First-principles data

Within GGA-PBEsol, orthorhombic PdAs (Cmc21) is found to have a density of 8.883 g/cm³, a mean distance to the nearest neighbour of 2.487 Å, a lattice constant a of 11.46 Å, a lattice constant b of 6.426 Å, a lattice constant c of 5.523 Å and a mean distance from the Pd site to its 8 nearest neighbours of 2.671 Å.
Within GGA-PBEsol, LaH2F (P6/mmm) (-1% uniaxial strain along [11-20]) is found to have a mean transverse strain of 0.164 %.
monoclinic SrZnSi2O6 (C2/c) (in the CaZnSi2O6 lattice) was studied in GGA-PBEsol, where its mean distance to the nearest neighbour equals 1.741 Å and its mean distance from the Sr site to its 8 nearest neighbours equals 2.547 Å.
Within GFN1-xTB (tight binding), GeSi6C7 (R3m) is found to have a volume of 11.4 Å³/atom.
Within SevenNet-0 (machine-learned potential), orthorhombic InGaNAs (I212121) is found to have a shear modulus (Hill average) of 18.22 GPa, a Young's modulus (Hill average) of 49.78 GPa, a Poisson's ratio (Hill average) of 0.366, a Vickers hardness (empirical estimate) of 2.750 GPa, a longitudinal speed of sound in a polycrystal of 3.857 km/s and a transverse speed of sound in a polycrystal of 1.772 km/s.
Within LDA, tetragonal SrMnSn2 (I4/mmm) (remark: not the ground state; doubtful) is found to have a volume of 25.2 Å³/atom.
Within rSCAN, monoclinic Sc4HfGeSi2O14 (Cm) (in the In4HfGeSi2O14 lattice) (remark: doubtful) is found to have a hole mass (harmonic mean over directions) of 4.559 m_e.
trigonal HfPb5C3Ge3 (P3m1) was studied in PET-OMat-S (machine-learned potential) (remark: without LO-TO splitting), where its highest zone-center phonon equals 512 cm-1.